DFT results

| formula | symmetry | system | functional | remark | result |
|---|---|---|---|---|---|
| Si(100)(2×1)-H, one H atop each dimer atom | - | etch step (*Si)SiF3 + F(g) → *Si• + SiF4(g) (F• breaking the last Si-Si back bond; once the site has reacted with 2 HF), A = 1.18 nm² per surface cell | HSE06-D3(BJ)//r²SCAN+rVV10 | this method missed its lab check on barriers; its electronic state is in doubt; no saddle was found; semilocal DFT tends to lower or remove radicals' barriers | overall barrier (largest rise from any state to a later one, desorption included) 0.32 eV |
| β-Si3N4(0001) (6.0 NH2/nm², 6.0 NH/nm²) | - | N atom (in C4H15HfN4; bonded to H, N and Hf; accepting an H bond from N) of the adsorbed product of the step N-Hf(NMe2)3* + N2H4 → N-Hf(NMe2)2(NHNH2)* + HNMe2 (earlier: Hf(NMe2)4 binds at N-H and loses NMe2 as HNMe2), adsorbed at an areal density of 0.67/nm² | PBEsol ΔSCF on r²SCAN+rVV10 geometries | its lab check passed, but had no case like this; the product may have lower forms | core-level N 1s binding energy (from the vacuum level of the adsorbate-free surface, calibrated to one measured line) 402.13 eV; core-level N 1s binding-energy shift (relative to the substrate's own line) 1.58 eV |
| amorphous InGaZnO4 (a-InGaZnO4) | - | O atom (bonded to 2 In, 1 Ga and 1 Zn; 1.85 Å from the defect) at interstitial H (charge +1; as a hydroxyl; nearest metals Zn at 2.2 Å, In at 2.6 Å, Ga at 2.7 Å, In at 2.8 Å and Ga at 2.9 Å) | LAK on r²SCAN geometries | such values missed their lab check; a learned potential made the glass | quadrupole coupling C_Q of ¹⁷O -3.57 MHz |
| a-SiO2 (4.1 OH/nm²) | - | reaction WF6 → WF5* + F* at a full inhibitor layer of bis(dimethylamino)dimethylsilane (bound by SiMe2(NMe2)2 + H* → SiC4H12N* + C2H7N; 2.1 per nm²), less one molecule per cell,, A = 1.45 nm², P = 10 Pa | transition-state theory on optB88-vdW//r²SCAN+rVV10 | not checked against measurements; one patch of a glass that a learned potential made; the reference layer relaxed to a lower form; the slab has a lower form; with estimated vibrations | log10 of the rate constant of the reaction from the adsorbed state in s⁻¹ (400 °C) -2.2 |
| 3C-silicon carbide | - | O substitutional on C, q = +1, S = 1/2, n_def = 1 × 10²⁰ cm⁻³, no scattering by free electrons or holes | r²SCAN + T-matrix and Boltzmann transport | this method missed its lab check on dopants that give free carriers; the defect's scattering is probably a little low; leaves out scattering by the defect's spin or reorientation | reduction of the lattice thermal conductivity at 300 K 47 %; added thermal resistivity at 300 K 1.7 m K/kW |
| Fe5 cluster adsorbed on the clean (-111) surface of monoclinic HfO2 | - | unreacted with the surface | r²SCAN+rVV10 | this method missed its lab check; the flat form isn't level | energy of the heaped or upright form less the flat-lying form -0.28 eV |
| surface reaction MoF6* + Al* ⟶ MoF5* + AlF* on the Mo(321) slab | - | - | harmonic transition-state theory on optB88-vdW//rev-vdW-DF2 | the same calculation in rev-vdW-DF2 missed its lab check on barriers; only an estimate, as no saddle converged; a reactant or product has no intact minimum | log10 of the backward rate constant in s⁻¹ (300 °C, per site at unit coverages) -8.9 |
| monoclinic arsenic selenide | P21/c | Ti interstitial defect, under the most favourable growth conditions for the dopant, Δμ_Ti = -3.47 eV relative to the elemental phase | r²SCAN+rVV10 with HSE06 band edges | a lower state may be missing; not checked against measurements | formation energy with Fermi level at valence band top (charge +3) 0.32 eV; formation energy with Fermi level at valence band top (charge +2) 0.80 eV; formation energy with Fermi level at valence band top (charge +1) 1.95 eV; formation energy with Fermi level at valence band top (charge 0) 2.42 eV; formation energy with Fermi level at valence band top (charge -1) 4.03 eV; formation energy with Fermi level at valence band top (charge -2) 5.42 eV |